| Compound | Case | Theory | Remark | Result |
|---|---|---|---|---|
| clean Si(001)-(2×1) with one subsurface C atom just below the reaction site | reaction GeH4(g) → GeH3* + H* (dissociative adsorption) at the two atoms of one dimer (bare Si and bare Si), in-plane supercell area 2.36 nm² | r²SCAN+rVV10 | - | Ge-Si distance at the transition state (a bond that the reaction forms) 3.15 Å; H-Si distance at the transition state (a bond that the reaction forms) 1.62 Å; Ge-H distance at the transition state (a bond that the reaction breaks) 1.77 Å; lower bound on the transition state's imaginary frequency 207 cm-1 |
| clean Si(001)-(2×1) terraces separated by rebonded SB steps | reaction Ge2H6(g) → Ge2H5* + H* (dissociative adsorption) at two neighbouring rebonded atoms at a step's foot (bare Si and bare Si), in-plane supercell area 4.73 nm² | r²SCAN+rVV10 | the steps were kept buckled, though a level form with spins is lower in some methods | Ge-Si distance at the transition state (a bond that the reaction forms) 3.26 Å; H-Si distance at the transition state (a bond that the reaction forms) 1.82 Å; Ge-H distance at the transition state (a bond that the reaction breaks) 1.71 Å; lower bound on the transition state's imaginary frequency 86 cm-1 |
| H-precovered Si(001)-(2×1), reaction site excepted, with one Ga atom in the subsurface directly under the site | reaction Ge2H6(g) → GeH3* + GeH3* (dissociative adsorption) at the two atoms of one dimer (bare Si and bare Si), in-plane supercell area 2.36 nm² | r²SCAN+rVV10 | - | Ge-Si distance at the transition state (a bond that the reaction forms, shorter of two) 2.64 Å; Ge-Si distance at the transition state (a bond that the reaction forms, longer of two) 3.01 Å; Ge-Ge distance at the transition state (a bond that the reaction breaks) 2.56 Å; lower bound on the transition state's imaginary frequency 183 cm-1 |
| 2×1-reconstructed Si0.5Ge0.5(100) surface, one Cl per dimer atom | etch step (*Si)2GeCl2 → the surface without it + GeCl2(g) (GeCl2 leaving; once the site has reacted with 1 Cl2), Ge site with initial d(Ge–Cl) = 2.14, 2.24 Å and d(Ge–Si) = 2.37, 2.46 Å, 1.22 nm² supercell | r²SCAN+rVV10 | includes the strain of a crowded layer; one random arrangement of the alloy | Ge-Si distance at the transition state (a bond that the reaction breaks, shorter of two) 2.80 Å; Ge-Si distance at the transition state (a bond that the reaction breaks, longer of two) 4.15 Å; lower bound on the transition state's imaginary frequency 31 cm-1 |